hybrid DFT (HSE06) run on TiW2 (P63/mmc) finished: calculated energy gap = 0.00 eV
DFT-PBEsol run on Fe₂Ni₃Pd₃ (No. 6) finished: density of states N(E) averaged over approximately EF ± 0.2 eV = 1.042 states/eV per atom, spin polarization ratio near the Fermi energy = -63.75 %, largest single-site spin moment (m_max) = 2.755 μB
DFT-PBEsol run on HgMgP₄Pb₂ (No. 82), with the lattice vectors of MgHgSn₂P₄ finished: C44 = 30.99 GPa, Voigt-Reuss-Hill Poisson ratio ν_VRH = 0.362, polycrystalline longitudinal elastic wave velocity vl = 3.974 km/s, S-wave velocity of the polycrystalline material = 1.848 km/s, Debye characteristic temperature from elastic data = 212.2 K
DFT (LDA) run on Fe₃MnNiPt (No. 25) (remark: doubtful) finished: formation energy = -0.04 eV per atom